Compound  Space group  System  Functional  Remark  Result  experiment
(10-10) Mo3CP2 surface  R32  7.8 Å film  MACE-MPA-0 (machine-learned potential)  -  γ_surf 2.07 J m⁻²  -
Al2InGaO6  R3  Zn dopant on a Ga site, 1 in 4  SCAN  doubtful: it includes the strain energy of another functional's geometry  substitution energy E_sub 3.01 eV  -
ordered Zr0.2Ti0.8N  C2/m  Mo dopant on a Ti site (site 2 of 2), 1 in 12  r2SCAN  -  density of electronic states g(E) within roughly 0.4 eV on either side of the Fermi level 0.391 states/eV per atom  -
Al2NP  Pmn21  -  HSEsol  -  computed band gap Eg 0.95 eV  -
Si2GeO6  C222  -  PBEsol  doubtful: the cell and its end members may not have kept one structure  mixing enthalpy with respect to P6222 SiO2 and P6222 GeO2 3.257 meV per atom  -
Ga2AlSb3  P3m1  neutral Al-on-Sb antisite (next to 3 Al and 1 Ga), 24-atom cell  PBE  -  average outward breathing displacement of the defect's nearest neighbours -0.071 Å; maximum atomic displacement in the host lattice 0.146 Å  -
HfZrSe2Te2  Pm  two-dimensional (2D) nanosheet, 1 layer  PBE+D3(BJ)  -  energy of cleavage 0.47 J m⁻²  -
MnFe3  C2/m  -  LDA  -  shortest nearest-neighbor distance 2.391 Å  -
KSbS2  C2/c  (001) surface, 8.8 Å film  LDA  -  electron affinity (EA) 3.77 eV  -
ordered Sn0.5Ge0.5S  Pmc21  two-dimensional (2D) nanosheet, 2 layers  LDA  doubtful  IP 4.42 eV  -
cubic perovskite BaSnO3  -  -  HSE06@PBE  -  computed band gap Eg 2.57 eV  band gap 3.1 eV (perovskite)
Ga2Sc5InN8  P1  -  PET-MAD-S 1.6+D3(BJ) (machine-learned potential)  -  average volume per atom 13.0 Å³ per atom  -
ordered MoSe1.5Te0.5  P3m1  neutral Mo on the Se site (site 1 of 3), 24-atom cell  rev-vdW-DF2  -  average outward breathing displacement of the defect's nearest neighbours -0.075 Å; maximum atomic displacement in the host lattice 0.075 Å  -
ordered RuCl1.5Br1.5  Amm2  -  LDA  -  density of electronic states g(E) within roughly 0.4 eV on either side of the Fermi level 0.620 states/eV per atom  -
(0001) ScCd3 surface  P63/mmc  4.9 Å film  optB88-vdW  doubtful  density of electronic states g(E) within roughly 0.2 eV on either side of the Fermi level 1.215 states/eV per atom  -
ZnAl  R-3m  neutral Al on the Zn site, 50-atom cell, Zn-rich  PBE  -  defect formation energy -0.01 eV  -
TiMoSi2  Pmm2  Ge dopant on a Si site (next to 2 Mo, 6 Si and 4 Ti), 1 in 16  LDA  -  a-axis length 3.081 Å; b lattice parameter 3.963 Å; lattice constant c 4.625 Å; average distance from the impurity site to the 12 nearest atoms 2.756 Å; volumetric strain based on volume per atom 0.456 %  -
ZrTiSn2S8  -  two-dimensional (2D) nanosheet  PBEsol  doubtful: it includes the strain energy of another functional's geometry  alloy formation energy referenced to the corresponding TiSnS4 and ZrSnS4 sheets 3.244 meV per atom  -
HfZrSi2  -  (100) film, about 11 Å thick (on the ordered crystal's own axes)  PBE  -  computed band gap Eg 0.00 eV  -
BiSbSe3  R3m  two-dimensional (2D) nanosheet, 1 layer  LDA  -  IP 5.73 eV  -
Nb3AsP2  Imm2  -  r2SCAN  -  E_form -1.00 eV/atom  -
VW2NbS8  P3m1  neutral S vacancy (site 1 of 8), 36-atom cell, from the pure elements  PBE  doubtful: it includes the strain energy of another functional's geometry  defect formation energy 3.09 eV  -
ordered NaCl0.75Br0.25  Immm  under -0.75% of biaxial strain in the (100) plane  PBE  -  a-axis length 5.738 Å; b lattice parameter 5.834 Å; lattice constant c 11.45 Å  -
(10-10) ordered W0.5Mo0.5Si surface  P-3m1  8.1 Å film  r²SCAN+rVV10  -  density of electronic states g(E) within roughly 0.2 eV on either side of the Fermi level 0.618 states/eV per atom  -
SrCaIr3O8  R3m  neutral Ir vacancy, 26-atom cell  PBEsol  -  density of electronic states g(E) within roughly 0.4 eV on either side of the Fermi level 0.613 states/eV per atom  -
TaMoIr2Si2  Pmc21  -  PBE  doubtful  average volume per atom 14.7 Å³ per atom  -
ZrNbC2  R-3m  -  SevenNet-0 (machine-learned potential)  -  E_form -0.74 eV/atom  -
ordered GeTe0.75Se0.25  -  two-dimensional (2D) nanosheet  HSEsol  -  computed maximum gap around the Fermi energy 1.295 eV; computed electronic gap between occupied and empty levels 1.295 eV  -
(001) PtCu4 surface  Immm  13.0 Å film  PBEsol  -  average nearest-neighbor distance ⟨dNN⟩ 2.495 Å; slab thickness between the outermost nuclei 11.57 Å; shortest nearest-neighbor distance 2.476 Å  -
paraguanajuatite (Bi2Se3)  -  two-dimensional (2D) nanosheet, 2 layers  PBE+D3(BJ)  -  average nearest-neighbor distance ⟨dNN⟩ 2.903 Å; geometric thickness (center to center of the outermost atoms) 16.52 Å; mean layer spacing 9.506 Å  -
ReSTe  F-43m  -  HSE03  -  computed band gap Eg 0.38 eV  -
Ga2AlP3  P3m1  (11-20) surface, 5.7 Å film  MS2  -  IP 5.74 eV  -